Relaxed structures from a DFT study of Ni on Ga's site at the Ga core of the 90° Shockley partial in GaP (F-43m)

They can include metastable forms and reference structures, such as a clean host or a free molecule. Learned potentials proposed many of the starting structures, and made any amorphous part.

The defect in the dipole's cell (Ga287NiP288, net moment 1 μB), relaxed in r2SCAN:
576
Lattice="18.8726 -18.9398 0.0166 21.1277 18.9398 -0.0294 0 0 15.4207" pbc="T T T"
Ga 21.841 -15.371 0.011
P 15.072 -13.011 0.011
P 21.746 -13.01 0.007
Ga 17.306 -12.219 0.012
P 17.278 -9.854 0.009
P 10.563 -9.847 0.022
Ga 19.509 -9.069 0.007
P 19.548 -6.705 0.007
P 26.161 -6.721 0.002
Ga 28.377 -5.967 0.021
Ga 15.103 -5.9 0.003
Ga 21.775 -5.914 0.003
Ga 8.335 -5.77 0.015
P 28.439 -3.597 0.016
P 34.832 -3.649 -0.008
P 21.899 -3.548 0.001
Ga 17.49 -2.759 0.001
Ga 3.66 -2.749 0.011
P 17.827 -0.408 -0.001
Ga 1.049 0.402 0.011
Ga 7.597 0.438 0.032
P 34.078 2.717 0.003
P 20.337 2.762 -0.004
P 13.792 2.864 -0.008
Ga 15.992 3.592 0
Ga 22.578 3.57 -0.007
Ga 36.305 3.567 -0.012
P 16.066 5.937 0.006
P 22.69 5.932 -0.002
P 29.433 5.873 0.034
Ga 18.273 6.715 -0.001
Ga 24.932 6.723 0.003
Ga 31.678 6.7 0.001
P 11.669 9.041 -0.009
P 18.295 9.069 0.003
P 24.976 9.096 -0.001
Ga 13.877 9.805 0.027
Ga 20.506 9.867 -0.005
Ga 27.217 9.909 0.01
P 20.468 12.229 -0.01
P 27.215 12.294 -0.006
Ga 16.049 12.941 -0.006
Ga 22.684 13.024 -0.012
P 22.569 15.385 -0.023
Ga 18.123 16.149 -0.022
P 3.298 -0.394 0.06
Ga 29.415 3.483 0.089
P 13.852 12.153 0.069
Ga 30.659 -2.895 0.225
Ga 13.375 0.561 0.189
P 31.26 -0.601 0.75
Ga 11.109 0.496 1.307
P 33.327 -0.6 1.641
P 11.77 -3.457 1.73
P 10.521 2.776 1.827
P 16.321 -16.169 1.934
Ga 18.539 -15.368 1.938
P 18.427 -13.011 1.936
P 25.037 -12.977 1.914
Ga 13.915 -12.248 1.941
Ga 20.645 -12.221 1.935
P 13.913 -9.865 1.936
P 20.614 -9.861 1.932
P 27.22 -9.865 1.916
Ga 16.158 -9.067 1.94
Ga 22.828 -9.068 1.932
Ga 29.44 -9.146 1.929
Ga 9.446 -9.004 1.949
P 29.433 -6.81 1.936
P 16.201 -6.697 1.943
P 22.859 -6.71 1.93
P 9.472 -6.607 1.938
Ga 18.445 -5.914 1.936
Ga 25.076 -5.94 1.927
Ga 11.745 -5.812 1.895
P 25.169 -3.576 1.922
P 4.843 -3.512 1.94
P 18.573 -3.549 1.938
Ga 33.75 -2.923 1.932
Ga 27.381 -2.823 1.937
Ga 7.089 -2.664 1.947
Ga 14.09 -2.743 1.907
Ga 20.819 -2.749 1.925
P 27.707 -0.462 1.867
P 21.143 -0.394 1.905
Ga 16.804 0.392 1.941
Ga 23.407 0.408 1.857
Ga 37.752 0.412 1.891
P 4.065 2.768 1.919
P 17.035 2.755 1.926
P 23.698 2.762 1.91
Ga 32.837 3.441 1.932
Ga 25.977 3.53 1.918
Ga 6.232 3.618 1.895
Ga 12.691 3.63 1.903
Ga 19.252 3.555 1.925
P 32.793 5.844 1.92
P 19.36 5.917 1.926
P 26.058 5.906 1.924
P 12.75 5.966 1.925
Ga 8.367 6.735 1.875
Ga 14.968 6.698 1.934
Ga 21.581 6.72 1.925
P 14.98 9.045 1.95
P 21.619 9.084 1.924
P 28.342 9.082 1.937
Ga 17.184 9.836 1.932
Ga 23.847 9.883 1.923
P 17.148 12.192 1.931
P 23.824 12.25 1.916
Ga 19.347 13 1.919
Ga 26.057 13.064 1.918
P 19.233 15.36 1.906
Ga 21.427 16.169 1.902
P 21.104 18.531 1.902
Ga 31.628 -6.061 2.039
P 14.599 -0.404 1.962
Ga 4.448 0.414 1.971
Ga 28.312 6.689 1.963
P 6.738 -0.312 2.082
P 30.489 2.659 2.067
P 31.587 -3.72 2.173
Ga 29.858 0.368 2.377
P 11.335 -0.384 3.537
Ga 10.78 -2.693 3.73
Ga 26.6 0.387 3.746
Ga 34.297 0.389 3.715
Ga 26.118 -9.116 3.849
Ga 24.119 -2.767 3.846
P 24.393 -0.408 3.819
P 36.593 -0.414 3.758
Ga 1.071 0.405 3.836
P 34.048 2.739 3.837
P 13.742 2.757 3.817
P 20.345 2.76 3.848
P 7.275 2.89 3.84
Ga 15.949 3.541 3.849
Ga 9.473 3.649 3.772
Ga 22.587 3.56 3.841
Ga 36.298 3.554 3.825
P 22.696 5.927 3.847
P 9.466 5.988 3.796
Ga 11.67 6.735 3.849
Ga 24.937 6.72 3.849
P 24.98 9.095 3.848
P 20.462 12.218 3.845
P 27.226 12.299 3.844
Ga 22.677 13.015 3.841
P 22.559 15.375 3.829
Ga 18.123 16.169 3.825
P 19.646 -16.174 3.863
Ga 21.851 -15.375 3.868
P 15.068 -13.023 3.864
P 21.743 -13.018 3.862
Ga 17.303 -12.228 3.863
Ga 23.946 -12.226 3.857
P 10.562 -9.857 3.872
P 17.28 -9.864 3.862
P 23.909 -9.875 3.857
Ga 19.51 -9.075 3.86
Ga 12.801 -9.03 3.862
P 26.12 -6.775 3.855
P 19.551 -6.712 3.859
P 12.83 -6.647 3.851
Ga 28.339 -6.093 3.863
Ga 15.09 -5.878 3.873
Ga 21.775 -5.916 3.856
Ga 8.348 -5.762 3.867
P 28.33 -3.771 3.851
P 21.894 -3.554 3.851
P 34.839 -3.623 3.876
P 15.186 -3.509 3.876
P 8.365 -3.351 3.862
Ga 3.645 -2.76 3.857
Ga 17.47 -2.744 3.865
P 3.3 -0.402 3.855
P 17.814 -0.393 3.902
Ga 13.534 0.381 3.888
Ga 20.073 0.403 3.859
P 27.073 2.718 3.87
P 16.044 5.901 3.859
P 29.426 5.866 3.917
Ga 18.256 6.692 3.853
Ga 31.678 6.687 3.855
P 11.666 9.071 3.856
P 18.287 9.051 3.854
Ga 13.885 9.797 3.884
Ga 20.497 9.856 3.851
Ga 27.221 9.912 3.857
P 13.869 12.134 3.925
Ga 16.049 12.958 3.865
Ga 29.399 3.476 3.984
Ga 30.445 -2.923 4.103
Ga 7.724 0.584 4.082
P 29.877 -0.614 4.645
Ga 9.948 0.563 5.153
P 27.802 -0.605 5.512
P 33.419 -0.466 5.69
Ga 37.727 0.402 5.698
P 10.52 2.812 5.678
Ga 8.371 6.727 5.74
P 21.115 18.54 5.729
P 16.299 -16.177 5.785
Ga 18.526 -15.379 5.789
P 18.419 -13.019 5.793
P 25.037 -12.98 5.796
Ga 13.949 -12.215 5.794
Ga 20.639 -12.23 5.791
P 20.607 -9.869 5.79
P 27.222 -9.867 5.777
P 13.931 -9.846 5.786
Ga 16.172 -9.061 5.79
Ga 22.82 -9.077 5.783
Ga 29.437 -9.126 5.802
Ga 9.444 -9.024 5.8
P 29.432 -6.787 5.811
P 16.215 -6.698 5.787
P 22.848 -6.721 5.785
P 9.454 -6.631 5.797
Ga 25.064 -5.966 5.784
Ga 18.456 -5.914 5.787
Ga 11.716 -5.824 5.787
P 4.806 -3.551 5.781
P 18.584 -3.553 5.782
P 25.135 -3.611 5.783
P 11.763 -3.435 5.777
Ga 27.343 -2.915 5.762
Ga 20.827 -2.753 5.781
Ga 33.732 -2.832 5.789
Ga 7.03 -2.701 5.772
Ga 14.085 -2.692 5.823
P 6.483 -0.384 5.842
P 21.149 -0.399 5.782
Ga 4.294 0.4 5.813
Ga 16.682 0.399 5.832
Ga 23.38 0.418 5.764
P 4.061 2.768 5.782
P 17.021 2.753 5.781
P 23.679 2.77 5.777
Ga 19.248 3.545 5.774
Ga 32.918 3.547 5.804
Ga 6.239 3.613 5.788
Ga 12.72 3.569 5.75
Ga 25.944 3.555 5.773
P 12.752 5.925 5.763
P 19.356 5.91 5.779
P 26.044 5.92 5.784
P 32.841 5.914 5.781
Ga 14.962 6.689 5.789
Ga 21.579 6.708 5.775
Ga 28.297 6.706 5.82
P 14.98 9.038 5.808
P 21.613 9.072 5.777
P 28.332 9.087 5.793
Ga 17.187 9.826 5.783
Ga 23.84 9.864 5.775
P 17.157 12.18 5.781
P 23.807 12.229 5.768
Ga 19.349 13.006 5.771
Ga 26.036 13.03 5.766
P 19.234 15.37 5.756
Ga 21.431 16.177 5.756
Ga 31.637 -6.049 5.865
P 31.605 -3.706 5.95
P 14.391 -0.337 5.939
P 30.683 2.705 5.926
Ga 31.282 0.41 6.231
P 9.79 -0.382 7.363
Ga 10.408 -2.677 7.622
P 24.543 -0.406 7.631
Ga 26.849 0.39 7.583
Ga 34.533 0.375 7.571
Ga 9.493 3.619 7.622
P 19.637 -16.176 7.719
Ga 21.842 -15.376 7.72
P 15.072 -13.013 7.725
P 21.748 -13.014 7.718
Ga 17.305 -12.22 7.723
Ga 23.944 -12.189 7.711
P 10.56 -9.853 7.733
P 17.279 -9.856 7.722
P 23.922 -9.839 7.712
Ga 19.509 -9.069 7.718
Ga 26.14 -9.079 7.705
Ga 12.805 -9.048 7.715
P 12.846 -6.673 7.698
P 19.55 -6.705 7.719
P 26.162 -6.723 7.714
Ga 28.378 -5.967 7.732
Ga 8.271 -5.876 7.726
Ga 15.105 -5.902 7.715
Ga 21.776 -5.913 7.715
P 28.439 -3.597 7.727
P 34.833 -3.648 7.702
P 8.177 -3.516 7.719
P 15.229 -3.542 7.712
P 21.898 -3.547 7.712
Ga 3.659 -2.755 7.72
Ga 17.496 -2.759 7.713
Ga 24.128 -2.755 7.704
P 17.833 -0.408 7.711
P 36.738 -0.422 7.658
Ga 1.047 0.4 7.72
Ga 7.59 0.391 7.746
Ga 20.063 0.404 7.695
P 27.109 2.737 7.676
P 34.077 2.717 7.714
P 7.331 2.774 7.69
P 20.335 2.76 7.706
P 13.812 2.88 7.702
Ga 16.004 3.603 7.709
Ga 22.575 3.564 7.703
Ga 36.304 3.565 7.699
P 16.074 5.946 7.716
P 22.683 5.924 7.708
P 29.431 5.87 7.744
P 9.464 5.961 7.661
Ga 11.674 6.705 7.688
Ga 18.279 6.72 7.709
Ga 24.923 6.708 7.713
Ga 31.677 6.695 7.712
P 11.67 9.045 7.7
P 18.298 9.073 7.713
P 24.958 9.074 7.709
Ga 13.879 9.808 7.737
Ga 20.507 9.868 7.705
Ga 27.194 9.87 7.72
P 20.466 12.229 7.7
P 27.168 12.238 7.704
Ga 16.05 12.942 7.704
Ga 22.682 13.021 7.697
P 22.568 15.382 7.686
Ga 18.125 16.149 7.688
P 3.294 -0.401 7.767
Ga 29.414 3.481 7.799
P 13.853 12.156 7.779
Ga 30.659 -2.895 7.935
Ga 13.395 0.578 7.935
P 31.26 -0.6 8.46
Ga 11.164 0.575 8.989
P 33.327 -0.6 9.352
P 11.77 -3.427 9.519
P 10.554 2.819 9.533
P 16.32 -16.17 9.645
Ga 18.539 -15.369 9.648
P 18.428 -13.012 9.647
P 25.04 -12.983 9.623
Ga 20.645 -12.222 9.643
P 20.615 -9.862 9.642
P 27.222 -9.871 9.629
Ga 22.828 -9.068 9.641
Ga 29.441 -9.147 9.64
P 29.433 -6.811 9.647
P 22.86 -6.71 9.641
Ga 18.445 -5.913 9.647
Ga 25.077 -5.94 9.638
Ga 11.718 -5.812 9.595
P 25.169 -3.576 9.633
Ga 33.751 -2.923 9.643
Ga 27.382 -2.823 9.648
Ga 14.121 -2.707 9.621
Ga 20.818 -2.748 9.637
P 27.706 -0.461 9.578
P 21.145 -0.394 9.617
Ga 23.408 0.408 9.568
Ga 37.752 0.411 9.602
P 4.068 2.765 9.628
P 17.041 2.758 9.637
P 23.697 2.761 9.621
Ga 32.836 3.441 9.643
Ga 25.976 3.528 9.629
Ga 6.238 3.611 9.593
Ga 19.255 3.556 9.637
Ga 12.715 3.663 9.608
P 32.792 5.845 9.632
P 19.361 5.917 9.637
P 26.055 5.901 9.635
P 12.764 5.991 9.635
Ga 8.371 6.727 9.588
Ga 14.979 6.712 9.643
Ga 21.58 6.718 9.637
P 21.615 9.081 9.635
P 28.337 9.073 9.65
Ga 17.189 9.842 9.642
Ga 23.842 9.876 9.636
P 17.151 12.197 9.642
P 23.814 12.242 9.629
Ga 19.349 13.002 9.63
Ga 26.044 13.047 9.635
P 19.234 15.362 9.616
Ga 21.428 16.169 9.613
P 21.105 18.53 9.613
Ga 13.914 -12.247 9.653
P 13.91 -9.861 9.651
Ga 16.157 -9.067 9.65
Ga 9.443 -9.018 9.665
P 16.2 -6.696 9.655
P 9.454 -6.624 9.652
Ga 31.629 -6.061 9.75
P 4.825 -3.528 9.656
P 18.571 -3.548 9.653
Ga 7.063 -2.694 9.69
P 14.632 -0.389 9.686
Ga 4.437 0.408 9.679
Ga 16.83 0.394 9.662
Ga 28.311 6.683 9.676
P 14.986 9.055 9.66
P 6.72 -0.337 9.787
P 30.488 2.659 9.778
P 31.587 -3.721 9.883
Ga 29.858 0.369 10.087
P 11.311 -0.361 11.222
Ga 34.297 0.389 11.426
Ga 10.775 -2.665 11.537
P 24.393 -0.407 11.531
P 36.593 -0.415 11.469
Ga 1.07 0.405 11.549
Ga 26.6 0.387 11.457
P 34.048 2.739 11.548
P 13.743 2.761 11.524
P 7.277 2.887 11.543
Ga 9.482 3.632 11.483
Ga 36.298 3.554 11.536
P 9.469 5.976 11.512
P 22.555 15.374 11.543
Ga 18.123 16.169 11.535
P 19.645 -16.174 11.573
Ga 21.849 -15.373 11.572
P 15.068 -13.023 11.574
P 21.743 -13.017 11.57
Ga 17.303 -12.227 11.572
Ga 23.947 -12.226 11.562
P 10.561 -9.853 11.588
P 17.28 -9.864 11.572
P 23.909 -9.875 11.566
Ga 19.51 -9.074 11.57
Ga 26.119 -9.118 11.559
Ga 12.795 -9.011 11.572
P 26.12 -6.776 11.566
P 19.551 -6.712 11.569
P 12.816 -6.619 11.559
Ga 28.339 -6.093 11.573
Ga 15.083 -5.871 11.578
Ga 21.774 -5.916 11.566
Ga 8.345 -5.758 11.588
P 28.331 -3.771 11.562
P 21.894 -3.554 11.562
P 34.839 -3.623 11.587
P 15.173 -3.504 11.594
P 8.359 -3.348 11.588
Ga 3.64 -2.762 11.575
Ga 24.119 -2.766 11.557
Ga 17.464 -2.742 11.579
P 3.299 -0.403 11.569
P 17.828 -0.394 11.621
Ga 13.519 0.385 11.592
Ga 20.082 0.403 11.575
P 27.074 2.719 11.582
P 20.347 2.761 11.561
Ga 15.951 3.542 11.559
Ga 22.588 3.561 11.553
P 16.046 5.903 11.569
P 22.696 5.927 11.559
P 29.427 5.867 11.631
Ga 11.671 6.735 11.56
Ga 18.258 6.693 11.564
Ga 24.937 6.72 11.561
Ga 31.679 6.69 11.569
P 11.665 9.071 11.568
P 18.287 9.052 11.566
P 24.98 9.095 11.56
Ga 13.885 9.797 11.595
Ga 20.498 9.857 11.563
Ga 27.221 9.912 11.57
P 13.869 12.135 11.636
P 20.462 12.218 11.558
P 27.225 12.299 11.558
Ga 16.049 12.958 11.576
Ga 22.677 13.014 11.556
Ga 29.399 3.477 11.696
Ga 30.446 -2.924 11.813
Ga 7.681 0.576 11.78
P 29.878 -0.614 12.356
Ga 9.914 0.546 12.841
P 27.802 -0.605 13.223
P 33.419 -0.466 13.401
Ga 37.727 0.402 13.409
P 10.519 2.785 13.404
P 21.115 18.541 13.441
P 16.299 -16.177 13.495
Ga 18.526 -15.378 13.499
P 18.419 -13.018 13.502
P 25.036 -12.975 13.503
Ga 13.948 -12.21 13.501
Ga 20.638 -12.229 13.5
P 20.607 -9.868 13.5
P 27.223 -9.869 13.487
P 13.929 -9.839 13.491
Ga 16.171 -9.057 13.497
Ga 22.82 -9.077 13.492
Ga 29.437 -9.127 13.514
Ga 9.447 -9.004 13.516
P 29.432 -6.788 13.522
P 16.212 -6.695 13.492
P 22.848 -6.721 13.495
P 9.468 -6.608 13.512
Ga 25.064 -5.965 13.494
Ga 18.453 -5.913 13.495
Ga 11.72 -5.764 13.508
P 18.582 -3.553 13.492
P 25.135 -3.61 13.493
P 4.81 -3.54 13.496
Ga 27.344 -2.915 13.472
Ga 20.826 -2.752 13.491
Ga 33.731 -2.833 13.499
Ga 7.039 -2.691 13.511
Ga 14.034 -2.71 13.543
P 21.153 -0.399 13.497
Ga 4.288 0.414 13.525
Ga 16.677 0.398 13.539
Ga 23.383 0.419 13.477
P 4.057 2.777 13.489
P 17.018 2.752 13.492
P 23.681 2.772 13.489
Ga 19.246 3.546 13.486
Ga 32.919 3.548 13.515
Ga 6.235 3.62 13.488
Ga 12.716 3.563 13.455
Ga 25.946 3.559 13.485
P 12.748 5.92 13.474
P 19.357 5.911 13.491
P 26.047 5.926 13.496
P 32.842 5.915 13.493
Ga 8.373 6.724 13.45
Ga 14.959 6.685 13.498
Ga 21.58 6.71 13.487
Ga 28.299 6.715 13.532
P 14.978 9.035 13.519
P 21.616 9.074 13.489
P 28.337 9.099 13.505
Ga 17.185 9.824 13.494
Ga 23.844 9.87 13.488
P 17.156 12.178 13.492
P 23.815 12.235 13.482
Ga 19.348 13.006 13.483
Ga 26.045 13.043 13.483
P 19.233 15.37 13.467
Ga 21.429 16.177 13.468
Ga 31.637 -6.049 13.576
P 11.706 -3.382 13.599
P 6.478 -0.375 13.561
P 14.384 -0.35 13.635
P 30.684 2.706 13.637
P 31.605 -3.706 13.66
Ga 31.282 0.41 13.941
P 9.744 -0.495 15.052
P 24.546 -0.406 15.342
Ga 26.85 0.391 15.294
Ga 34.533 0.375 15.281
Ga 9.493 3.616 15.338
P 19.638 -16.174 15.429
Ga 23.943 -12.188 15.421
P 23.922 -9.838 15.421
Ga 26.139 -9.077 15.413
Ga 12.808 -9.042 15.422
P 12.848 -6.671 15.403
P 15.226 -3.542 15.418
P 8.299 -3.368 15.416
Ga 24.128 -2.755 15.414
Ni 10.461 -2.613 15.413
P 36.737 -0.422 15.368
Ga 20.059 0.405 15.406
P 27.111 2.739 15.386
P 7.32 2.8 15.399
P 9.462 5.958 15.373
Ga 11.672 6.701 15.401
